With r2SCAN meta-GGA, we obtain for NbMoIrPt (space group Pmmm, #47) an absorption of a small sphere in water (400 to 700 nm) of 8.1 μm²/μm³ and an absorption of a small sphere in water (700 to 1350 nm) of 4.2 μm²/μm³.
Calculations on Hf₂ZrO (space group Pnna, #52) with r2SCAN meta-GGA yield an absorption of a small sphere in water (400 to 700 nm) of 14 μm²/μm³ and an absorption of a small sphere in water (700 to 1350 nm) of 4.6 μm²/μm³.
With r2SCAN meta-GGA, we obtain for La₂Pd₄BiAs₃ (space group P-4m2, #115) an absorption of a small sphere in water (400 to 700 nm) of 18 μm²/μm³ and an absorption of a small sphere in water (700 to 1350 nm) of 6.9 μm²/μm³.
Calculations on Mg₆Ag₂Ga (space group Immm, #71) with r2SCAN meta-GGA yield an absorption of a small sphere in water (400 to 700 nm) of 8.4 μm²/μm³ and an absorption of a small sphere in water (700 to 1350 nm) of 1.9 μm²/μm³.
Calculations on TiPd2Au6 (space group C2/m) with r2SCAN meta-GGA yield an absorption of a small sphere in water (400 to 700 nm) of 13 μm²/μm³ and an absorption of a small sphere in water (700 to 1350 nm) of 3.4 μm²/μm³.
With r2SCAN meta-GGA, we obtain for Cr₂FeZnN (space group P4/mmm, #123) an absorption of a small sphere in water (400 to 700 nm) of 14 μm²/μm³ and an absorption of a small sphere in water (700 to 1350 nm) of 3.6 μm²/μm³.
Calculations on NbAu₃Zn₂ (space group P4/mmm, #123) with r2SCAN meta-GGA yield an absorption of a small sphere in water (400 to 700 nm) of 18 μm²/μm³ and an absorption of a small sphere in water (700 to 1350 nm) of 3.6 μm²/μm³.
With r2SCAN meta-GGA, we obtain for SrPtGa6 (space group P4/mmm) an absorption of a small sphere in water (400 to 700 nm) of 15 μm²/μm³ and an absorption of a small sphere in water (700 to 1350 nm) of 5.2 μm²/μm³.
Calculations on CaY₅Se₆ (space group C2/m, #12) with r2SCAN meta-GGA yield an absorption of a small sphere in water (400 to 700 nm) of 47 μm²/μm³ and an absorption of a small sphere in water (700 to 1350 nm) of 7.0 μm²/μm³.
Calculations on Mo2Pd4Pt3 (space group P-1) with r2SCAN meta-GGA yield an absorption of a small sphere in water (400 to 700 nm) of 7.9 μm²/μm³ and an absorption of a small sphere in water (700 to 1350 nm) of 2.5 μm²/μm³.
With r2SCAN meta-GGA, we obtain for MgIn₃Ga₄ (space group C2/m, #12) an absorption of a small sphere in water (400 to 700 nm) of 4.7 μm²/μm³ and an absorption of a small sphere in water (700 to 1350 nm) of 1.4 μm²/μm³.
Calculations on Y₂Ir₂Sn (space group C2/c, #15) with r2SCAN meta-GGA yield an absorption of a small sphere in water (400 to 700 nm) of 14 μm²/μm³ and an absorption of a small sphere in water (700 to 1350 nm) of 6.4 μm²/μm³.